Simulation summary

harmonic transition-state theory on optB88-vdW//rev-vdW-DF2 predicts that the reaction Rh(CH2CHCHCH2)(Cp)* → Rh(cyclo[CCHCHCHCH])(CH2CHCHCH2)* + H* on Rh(211) precovered with 11.2 H per nm² (1.78 nm² cell) (remark: the same calculation in rev-vdW-DF2 missed its lab check on clean surfaces' barriers; may be too fast, as any rise to the separated fragments isn't counted) has a log10 k_fwd (s⁻¹) at 200 °C of 7.9, a log10 k_fwd (s⁻¹) at 300 °C of 8.8, a log10 k_fwd (s⁻¹) at 400 °C of 9.4 and a log10 of the reactive sticking coefficient at 300 °C, neglecting site blocking by the layer of 0.0.

harmonic transition-state theory on optB88-vdW//rev-vdW-DF2 predicts that Al(CH₃)₃* → Al(CH₃)₂* + CH₃* on Mo(321) precovered with 7.2 Cl atoms/nm² (1.11 nm² cell) (remark: the same calculation in rev-vdW-DF2 missed its lab check on clean surfaces' barriers; an adsorbed state may be short-lived; the layer rearranges into a higher form than its reference, and a lower one may exist; may be too fast, as any rise to the separated fragments isn't counted) has a log10 k_fwd (s⁻¹) at 200 °C of 13.0, a log10 k_fwd (s⁻¹) at 300 °C of 13.1 and a log10 k_fwd (s⁻¹) at 400 °C of 13.1.

harmonic transition-state theory on rev-vdW-DF2 gives the reaction Ir(EtCp)(chd)* → Ir(cyclo[CH2CHCHCHCHCH])(EtCp)* + H* on Ir(211) precovered with 1.6 (EtCp) per nm² (1.82 nm² cell, chd: 1,3-cyclohexadiene) (remark: this method missed its lab check on clean surfaces' barriers; an adsorbate's ring lies on the surface, and has nearly left its metal; may be too fast, as any rise to the separated fragments isn't counted) a log10 k_fwd (s⁻¹) at 200 °C of 10.0, a log10 k_fwd (s⁻¹) at 300 °C of 10.6 and a log10 k_fwd (s⁻¹) at 400 °C of 10.9.

harmonic transition-state theory on RPBE//rev-vdW-DF2 gives the reaction Ru(CH3)Cp(CO)2* + O* → Ru(cyclo[CCHCHCHCH])(CH3)(CO)2* + OH* on Ru(0001) precovered with 10.1 O per nm² (1.59 nm² cell) (remark: may be too fast, as any rise to the separated fragments isn't counted) a log₁₀(k1/s⁻¹), forward step, per site with θ = 1 for each adsorbed reactant, T = 200 °C of 13.0, a log₁₀(k1/s⁻¹), forward step, per site with θ = 1 for each adsorbed reactant, T = 300 °C of 13.1 and a log₁₀(k1/s⁻¹), forward step, per site with θ = 1 for each adsorbed reactant, T = 400 °C of 13.1.